| Compound | Symmetry | Functional | Result |
|---|---|---|---|
| hexagonal Mg<sub>3</sub>Rh<sub>2</sub>IrSn<sub>3</sub> | No. 189 | DFT (r2SCAN) | Rh 4d electron count per atom (filled states) 8.6; occupied Rh 4d band center relative to the Fermi level -2.42 eV; Ir 5d electron count per atom (filled states) 8.5; occupied Ir 5d band center relative to the Fermi level -2.62 eV; Sn 5s electron count per atom (filled states) 1.5; occupied Sn 5s band center relative to the Fermi level -7.99 eV |
| monoclinic NaGeAs<sub>3</sub> | No. 11 | r2SCAN+rVV10 | Ge 4s electron count per atom (filled states) 1.6; occupied Ge 4s band centre relative to the VBM -7.47 eV; Ge 4p electron count per atom (filled states) 2.5; occupied Ge 4p band centre relative to the VBM -2.86 eV; As 4s electron count per atom (filled states) 1.7; occupied As 4s band centre relative to the VBM -10.84 eV |
| tetragonal Sc<sub>4</sub>Pd<sub>5</sub>Cu | No. 123 | DFT (r2SCAN) | Sc 3d electron count per atom (filled states) 1.7; occupied Sc 3d band center relative to the Fermi level -2.48 eV; Pd 4d electron count per atom (filled states) 9.3; occupied Pd 4d band center relative to the Fermi level -3.58 eV; Cu 3d electron count per atom (filled states) 9.8; occupied Cu 3d band center relative to the Fermi level -2.39 eV |
| orthorhombic Ta<sub>12</sub>Sn<sub>3</sub>As | No. 47 | DFT (r2SCAN) | As 4s electron count per atom (filled states) 1.5; occupied As 4s band center relative to the Fermi level -12.31 eV; As 4p electron count per atom (filled states) 3.6; occupied As 4p band center relative to the Fermi level -4.70 eV |
| rhombohedral Ag<sub>3</sub>BO<sub>3</sub> | No. 167 | DFT (r2SCAN) | Ag 4d electron count per atom (filled states) 9.8; occupied Ag 4d band centre relative to the VBM -2.74 eV; B 2p electron count per atom (filled states) 1.1; occupied B 2p band centre relative to the VBM -5.43 eV; O 2p electron count per atom (filled states) 5.0; occupied O 2p band centre relative to the VBM -4.04 eV |
| cubic La<sub>6</sub>FeSn<sub>2</sub> | No. 225 | DFT (r2SCAN) | Sn 5s electron count per atom (filled states) 1.4; occupied Sn 5s band center relative to the Fermi level -6.94 eV; Sn 5p electron count per atom (filled states) 3.0; occupied Sn 5p band center relative to the Fermi level -1.66 eV |
| rhombohedral Y<sub>4</sub>AgBiS<sub>8</sub> | No. 160 | r2SCAN+rVV10 | Ag 4d electron count per atom (filled states) 9.9; occupied Ag 4d band centre relative to the VBM -2.46 eV; Y 4d electron count per atom (filled states) 1.7; Bi 6s electron count per atom (filled states) 2.0; occupied Bi 6s band centre relative to the VBM -9.58 eV; Bi 6p electron count per atom (filled states) 2.1 |
| V4W5 | C2/m | DFT (r2SCAN) | V 3d electron count per atom (filled states) 3.9; occupied V 3d band center relative to the Fermi level -1.58 eV; W 5d electron count per atom (filled states) 5.0; occupied W 5d band center relative to the Fermi level -2.37 eV |
| monoclinic C<sub>6</sub>H<sub>4</sub>Cl<sub>2</sub>O<sub>2</sub> | No. 14 | r2SCAN+rVV10 | C 2p electron count per atom (filled states) 2.6; occupied C 2p band centre relative to the VBM -5.31 eV; H 1s electron count per atom (filled states) 0.5; occupied H 1s band centre relative to the VBM -6.93 eV; O 2p electron count per atom (filled states) 4.7; occupied O 2p band centre relative to the VBM -5.53 eV |
| orthorhombic Zn<sub>5</sub>Ga<sub>2</sub>Al<sub>2</sub> | No. 74 | DFT (r2SCAN) | Al 3p electron count per atom (filled states) 2.7; occupied Al 3p band center relative to the Fermi level -4.35 eV |
| tetragonal MgInSn<sub>2</sub> | No. 123 | DFT (r2SCAN) | Sn 5p electron count per atom (filled states) 2.8; occupied Sn 5p band center relative to the Fermi level -2.92 eV |
| hexagonal Ta<sub>3</sub>S<sub>4</sub> | No. 176 | DFT (r2SCAN) | Ta 5d electron count per atom (filled states) 4.1; occupied Ta 5d band center relative to the Fermi level -3.35 eV; S 3p electron count per atom (filled states) 4.4; occupied S 3p band center relative to the Fermi level -4.84 eV |